DFT results

compound & space group & theory & mean atomic volume [Å³/atom] \\
\hline
NaIn3Sb2Te2 & P-4m2 & DFT (PBEsol) & 36.3 \\